Simulation summary

tetragonal InAl₂P₂As in I4̄m2, #119 (under biaxial strain of +3% in the (001) plane) was studied in GFN1-xTB (tight binding), where its energy relative to the unstrained cell equals 8.416 meV/atom and its mean in-plane stress, positive in tension equals 1.901 GPa.
Within PBE+D3(BJ), antifluorite Na2S in Fm-3m (at 3 GPa) is found to have a computed band gap of 2.93 eV.
L21 ScPt₂In was studied in r²SCAN (remark: without LO-TO splitting), where its highest zone-center phonon frequency equals 219 cm⁻¹.
Within GGA-PBEsol, orthorhombic NbMo in Cmme, #67 is found to have a lattice constant a of 3.190 Å, a lattice constant b of 4.543 Å, a lattice constant c of 9.017 Å, a density of 9.601 g/cm³ and a mean distance to the nearest neighbour of 2.709 Å.
bcc lithium was studied in LDA, where its density of states within about 0.2 eV of the Fermi level equals 0.486 states/eV per atom and its mean Fermi velocity equals 8.117 10⁵ m/s.
Within MACE-MPA-0 (machine-learned potential), Ta2RuAl5 in P4/mmm is found to have an elastic constant C44 of 73.39 GPa, a Poisson's ratio (Hill average) of 0.346, a longitudinal speed of sound in a polycrystal of 5.614 km/s, a transverse speed of sound in a polycrystal of 2.722 km/s and an elastic Debye temperature of 364.8 K.
As measured, TiB2 (P6/mmm) has a bulk modulus of 244 GPa. Within GGA-PBEsol, AlB2-type TiB2 in P6/mmm is found to have a bulk modulus of 266 GPa.
Within GGA-PBEsol, antifluorite rubidium selenide (under biaxial strain of +0.75% in the (001) plane) is found to have a longitudinal speed of sound in a polycrystal of 2.723 km/s, a transverse speed of sound in a polycrystal of 1.463 km/s and an elastic Debye temperature of 139.7 K.